- V₂NbTaLa₂Sr₂O₁₂ [No. 7]: r2SCAN+U V/N 13 A^3/atom
- Sn₂Ba₃S₃ [No. 139]: r2SCAN+rVV10 magnetization M 0.0 μB/atom
- TiMg₂H₆ [No. 164]: r2SCAN, for the best-conducting or the mean polarisation (remark: above a zero of ε1 at 1.13 eV that is too damped to count) lowest plasmon energy ħω_p (highest-conductivity or averaged polarization) 17.32 eV
- PrRbS₂ [No. 166]: r2SCAN+rVV10 E_f -2.1 eV atom⁻¹
- VHgAg₃O₄ [No. 1], carriers: electrons: HSE06 with spin-orbit coupling where it matters, at 300 K m*_DOS,e (HSE06) 0.94 mₑ
- ZnSi2 [P63/mmc], (10-12) surface: r2SCAN+D4 surface energy γ 0.8 J/m^2
- La₂SiO₅ [No. 14]: Boltzmann equation in r2SCAN off-diagonal fraction κOD/κL at 300 K (BTE, r2SCAN) 15.45 %, κph anisotropy (most conductive over least conductive direction) at T = 300 K in r2SCAN 1.4, lattice thermal conductivity along the least conductive direction at 300 K (r2SCAN) 2.65 W m-1 K-1, r2SCAN average phonon linewidth-to-frequency ratio at 300 K 2.6 %, direction-averaged lattice contribution to the thermal conductivity at 300 K from Boltzmann transport theory at the r2SCAN level 3.09 W m-1 K-1
- SnHgAg₂Te₂Se₂ [No. 5], (100) face: r2SCAN+rVV10 valence band maximum below the vacuum level 5.1 eV